| Formula | Space group | Case | Method | Standard deviation of the hydrogen adsorption energy over the BEEF-vdW ensemble [eV] |
|---|---|---|---|---|
| CHfN2Ti2(01-12) surface | P-3m1 | slab: large | the study of adsorption in BEEF-vdW (on RPBE's structures) | 0.24 |
| CmN | Fm-3m | (100) surface, slab: large | the study of adsorption in BEEF-vdW (on RPBE's structures) | 0.12 |
| Cs6RhPd23Te12 | Cm | (001) surface | the study of adsorption in BEEF-vdW (on RPBE's structures) | 0.13 |
| AsGeHf(001) surface | P4/nmm | slab: large | the study of adsorption in BEEF-vdW (on RPBE's structures) | 0.09 |